Computed values

- alpha-quartz SiO2 [P3221], Pd on Si's site: r2SCAN meta-GGA Bader charge of the Pd atom (defect charge -4) 0.12 e
- ordered In₀.₂₅Al₀.₇₅As [P4̄3m, no. 215], Pd at the In position (PdIn), an ordered alloy: r2SCAN meta-GGA (remark: this charge state isn't settled) Bader charge of the Pd atom (defect charge +1) -0.06 e, Bader charge of the Pd atom (defect charge 0) -0.02 e, Bader charge of the Pd atom (defect charge -1) -0.07 e